First-principles data

r2SCAN gives Ba substituting for Rb in Rb2KNiF6 in Fm-3m (1 in 8) (remark: doubtful: the cells may be in different spin or electronic states, so their differences needn't come from the stated change) an a-axis lattice constant of 8.762 Å, a mean dopant–neighbour distance over the 12 closest atoms of 2.920 Å and a relative change in mean atomic volume of 1.617 %.